Computed values

1. YAlN2 (space group P3m1), biaxially strained by -1.5% in the (0001) plane: GGA-PBEsol average electron effective mass 0.26 mₑ
2. GaAl2P2As (space group P3m1), biaxially strained by +1% in the (0001) plane: GLLB-SC average electron effective mass 0.35 mₑ
3. GaAlP2 (space group P-4m2), +3.6% biaxial strain in the (110) plane, other dimensions held: GGA-PBEsol (remark: doubtful) average electron effective mass 0.18 mₑ
4. B4 ZnO, biaxially strained by +3.6% in the (0001) plane: GLLB-SC average electron effective mass 0.23 mₑ; vs experiment: unstrained ZnO (P63mc): electron mass = 0.27 m_e (mean value)